Computed values

* ReO3-type ScF3: G0W0+BSE binding energy of the lowest Q = 0 exciton 2.431 eV, E_opt (first bright exciton) 9.854 eV
* NaTlI2 (space group R3m): TASK harmonic average of the effective mass of holes over crystal directions 0.896 m0
* HfInTe2 (space group R-3m): HSE06 hybrid DFT electronic density of states near the Fermi level (within about 0.2 eV) 0.446 states/eV per atom, ⟨vF⟩ 5.897 10⁵ m/s
* ordered ScSb0.2P0.8 (space group Immm): DFT-LDA (remark: doubtful: it includes the strain energy of another functional's geometry) ΔEf -1.45 eV atom⁻¹